Simulation summary

non-crystalline InGaZnO4 formed by cooling at 3 kelvin per picosecond, O atom (bonded to 2 Ga and 1 Zn; 3.04 Å from the defect) at an O vacancy holding one H (charge +1; as H on metal; the missing O was bonded to 1 Ga and 3 Zn; nearest metals Ga at 1.8 Å, Zn at 1.9 Å, Zn at 2.9 Å, Zn at 3.1 Å and Ga at 3.3 Å); LAK on r²SCAN geometries (remark: such values missed their lab check; a learned potential made the glass; includes a lasting rearrangement of the glass); ¹⁷O quadrupolar coupling constant C_Q 4.71 MHz